{"compound": "3C-silicon carbide (110)", "system": "hydrogen-terminated film, 4.6 Å thick", "method": "HSE06@PBE", "VBM depth below vacuum [eV]": 5.87}
{"compound": "In₂AlSb₂As", "space_group": "P3m1, #156", "method": "PBEsol", "a-axis length [Å]": 4.430, "c-axis lattice parameter [Å]": 10.81}
{"compound": "Si₂GeC", "space_group": "P-4m2, #115", "method": "r²SCAN", "remark": "doubtful: it includes the strain energy of another functional's geometry", "enthalpy of mixing ΔH_mix from the F-43m end members SiGe and SiC [meV atom⁻¹]": 460.4}
{"compound": "tellurium", "system": "(0001)-oriented film, ca. 14 Å thick", "method": "HSEsol", "E_vac − EF [eV]": 4.84}